Simulation summary

Formula; Case; Theory; Remark; Result
amorphous Al2O3 with 7.2 F/nm²; reaction Al(HCOO)* + F* + HCOOH(g) → Al(HCOO)2* + HF(g) at a top Al atom (originally bonded to 2 O and 2 F), 1.11 nm² cell; r2SCAN+rVV10; "not checked against measurements; a state may be metastable; one patch of a glass that a learned potential made; the surface is metastable, as it has a lower form"; ligand uptake energy (negative = exothermic) 0.07 eV
La on Al's site in a stack of amorphous Al2O3 between Mo(110) electrodes; 8.5 Å from the electrode's outer plane at interface 1, in the amorphous Al2O3, at a site bonded to 4 O, 8.9×10¹³ per cm²; HSE06; "one site in one model; includes a wider rearrangement of the stack; a hybrid's energy for a metal is a doubtful reference; not checked against measurements"; formation energy at the electrode's Fermi level (against double hcp La and fcc Al) -1.43 eV
bare Pt(111); "reaction Mo(cht)(CO)3 → C10H7MoO3* + H* (by C-H scission; Mo(cht)(CO)3 = tricarbonyl(cycloheptatriene)molybdenum), 1.07 nm² cell, gas at 10 Pa"; transition-state theory on r2SCAN+rVV10; "this method missed its lab check on sticking probabilities; a lower, reacted state exists; crowded by its periodic images; its electronic state is in doubt"; "log10 of the rate constant of the reverse reaction in s⁻¹ at 250 °C 7.0; log10 of the reactive sticking coefficient at 250 °C 0.0"
wurtzite-structured AlN(0001) thin film with ruthenium (0001) top and bottom electrodes shorted together; 10 cation planes thick, hcp Ru strained to fit the film, abrupt single-domain model; PBEsol on r2SCAN+rVV10 geometries; "the same calculation in HSE06 missed its lab check; sensitive to the k-mesh"; "electron Schottky barrier height with polarization pointing away from the interface 2.52 eV; Φn (P pointing toward the interface) 2.71 eV; hole SBH at the interface on the tail side of the polarization vector 1.71 eV; hole SBH at the interface on the head side of the polarization vector 1.52 eV"